1. (100)-oriented orthorhombic NbPSe surface (Immm), 6.9 Å film: PBEsol mean distance to the nearest neighbour 2.441 Å, distance between the film's outermost nuclei 5.969 Å, shortest distance between two atoms 2.205 Å
2. (001)-oriented cubic HfSn surface (P2_13), 8.4 Å film: PBEsol mean distance to the nearest neighbour 2.901 Å, distance between the film's outermost nuclei 6.522 Å, shortest distance between two atoms 2.882 Å
3. hexagonal Ca3BAsO3 (P6_3/mmc), neutral V_Ca (6-fold site), 48-atom cell, from the pure elements: PBE formation energy 5.18 eV
4. GeC3 (P-4m2): r2SCAN calculated band gap 1.64 eV
5. (11-20)-oriented rhombohedral InGaMgO4 surface (R3m), 5.0 Å film: PBE0 electron affinity 3.25 eV
6. monoclinic TaNbO5 (Pm), P_O (site 5 of 5), 1 in 20: MACE-MPA-0 (machine-learned potential) (remark: doubtful) substitution energy 6.12 eV
7. monoclinic ZrTiSiGe (P2_1/m): PET-MAD-S 1.6 (machine-learned potential) shear modulus (Hill average) 75.40 GPa, Young's modulus (Hill average) 188.5 GPa
8. ZrTiGe2 (R-3m), (11-20) surface, 7.6 Å film: LDA (remark: doubtful: it includes the strain energy of another functional's geometry) surface energy 2.10 J/m²
9. tetragonal RuCoGa2 (P4/mmm): PBEsol volume 12.5 Å³ per atom
10. monoclinic Sc4O3SeS2 (C2): PBE density 3.725 g/cm³, mean distance to the nearest neighbour 2.256 Å, lattice constant a 10.27 Å, lattice constant b 5.852 Å, lattice constant c 6.536 Å, β of the conventional cell 122.7 °
11. SnSeS (Imma): PET-OMAD-S (machine-learned potential) formation energy -0.39 eV per atom
12. GaSn, (100) surface slab, about 11 Å thick: PBE calculated band gap 0.00 eV
13. famatinite Cu3SbS4: PBEsol lattice constant a 5.348 Å, lattice constant c 10.67 Å [measured: a = 5.38 Å (298 K)]
14. Li2AuGa (F-43m), (110) surface, 4.4 Å film: r2SCAN work function 3.16 eV
15. orthorhombic LaTiNO2 (I2_12_12_1), Y_La, 1 in 6: r2SCAN lattice constant a 5.601 Å, lattice constant b 5.610 Å, lattice constant c 7.764 Å, mean distance from the doped site to its 5 nearest neighbours 2.369 Å, change in volume per atom -0.894 %
16. orthorhombic MnFeSeTe (Pmm2), nanosheet, 3 layers: PBE+D3(BJ) net magnetic moment 0.93 μB per atom
17. hexagonal Re2C (P6_3/mmc), neutral O_i, 24-atom cell: r2SCAN density of states within about 0.4 eV of the Fermi level 0.342 states/eV per atom
18. rhombohedral ordered Ge1.5Si1.5N4 (R3), neutral V_N (next to 2 Ge and 1 Si), 28-atom cell, from the pure elements: PBE (remark: doubtful: it includes the strain energy of another functional's geometry) formation energy 2.79 eV
19. (001)-oriented cubic YN surface (Fm-3m), 12.1 Å film: LDA surface energy 1.24 J/m²
20. 2H-MoS2 (P6_3/mmc), As_S, 6.25% As: SCAN calculated widest gap near the Fermi level 0.521 eV, calculated gap between filled and empty levels 0.000 eV
21. Mg2CdZn3O6 (R3), neutral Zn vacancy, 24-atom cell: r2SCAN net spin moment of the cell 2 μB, largest spin moment on one atom 0.373 μB
22. (100)-oriented monoclinic Nb2Mo3 surface (C2/m), 19.4 Å film: PBEsol work function 4.11 eV
23. HfSnMoS6, sheet: PBEsol (remark: doubtful: the gap is so narrow that the bands may be inverted) hole mass (harmonic mean over directions) 0.312 m_e
24. Sn2GeN4 (I-42d): MACE-MPA-0 (machine-learned potential) shear modulus (Hill average) 46.87 GPa, Young's modulus (Hill average) 124.2 GPa, highest zone-centre vibration of the computed cell 693.4 cm⁻¹, Poisson's ratio (Hill average) 0.325, Vickers hardness (empirical estimate) 7.078 GPa